Simulation summary

PBE predicts that HfVMn in No. 74 (+2% [001] uniaxial strain) has a maximum distance from Hf to its first-shell neighbors of 3.101 Å and an average transverse strain of -0.699 %.
PBEsol gives Ca3SeTe2 in No. 187 a min. optical phonon freq. at Γ (imag. as negative) of 59.95 cm⁻¹.